Simulation summary

compound	symmetry	system	theory	remark	result
Mg2LaPd2	I4/mmm	-	rVV10	-	V/N 22.1 Å^3/atom
TaZrMo4	F-43m	-	DFT-HSE06	-	calculated bandgap energy 0.00 eV
wurtzite BeS	-	-	PBEsol on HSE06 bands with spin–orbit coupling	doubtful	isotropically averaged electron mobility μe at room temperature 604.8 cm2/V·s; 300 K electron mobility parallel to the basal plane 489.1 cm2/V·s; electron mobility μe in the c direction at room temperature 836.1 cm2/V·s
LiGaS2	I-42d	-	DFT-PBEsol	-	C33 64.49 GPa; C44 33.81 GPa; highest phonon frequency at q = 0 for the cell used in the calculation 380.5 cm^-1; Hill-averaged Poisson ratio 0.301; polycrystalline P-wave velocity 5.055 km/s; polycrystalline transverse sound velocity 2.699 km/s
chalcopyrite MgSiN2	-	+2% equibiaxial strain in (001)	vdW-DF2	-	V/N 11.2 Å^3/atom
D03 Cu3Al	-	-	DFT (LDA)	-	V/N 11.5 Å^3/atom
MgSn2Bi2	Cmc21	using the MgSn2Sb2 cell parameters	DFT-HSE06	-	DOS within ~0.2 eV of EF 0.265 states/eV per atom
PdInSn	P42/mmc	-	DFT (LDA)	-	DOS within ~0.2 eV of EF 0.342 states/eV per atom
ZrTiNbN3	I4mm	-	SevenNet-l3i5 (machine-learned potential)	-	V/N 11.0 Å^3/atom
Cs2HgSnSe4	I-4	-	DFT-HSE06	-	calculated smallest direct gap 1.766 eV
ordered Hf0.5Zr2.5As4	I-4	-	PET-OMAD-S (machine-learned potential)	-	polycrystalline transverse sound velocity 2.806 km/s; elastic Debye temperature θD 349.9 K
Sc2N	P63mc	-	DFT-r2SCAN	-	V/N 16.1 Å^3/atom
Pb2SiGe2C	P3m1	-	r2SCAN+rVV10	doubtful: it includes the strain energy of another functional's geometry	ΔE_mix vs. P3m1 Pb2SiGe3 and P3m1 Pb2SiC3 64.88 meV per atom
BaPdSn2	R-3m	-	r2SCAN+SOC	-	DOS within ~0.2 eV of EF 0.356 states/eV per atom; ⟨vF⟩ 6.457 10⁵ m/s
Ga6PAs3Sb2	P-4m2	-	PET-OMat-S (machine-learned potential)	-	lattice thermal conductivity (κxx + κyy + κzz)/3 at room temperature 15.94 W m-1 K-1; κL (⊥ c, 300 K) 17.81 W m-1 K-1; c-axis lattice thermal conductivity at room temperature 12.19 W m-1 K-1; isotropic average of the lattice thermal conductivity tensor at room temperature in the absence of isotopic disorder 16.19 W m-1 K-1
La4Se3O4	Amm2	-1.6% equibiaxial strain in (010)	DFT-r2SCAN	-	softest optical mode frequency at q = 0 (negative if unstable) 35.18 cm^-1; long-wavelength refractive index n∞ averaged over polarisation directions 2.886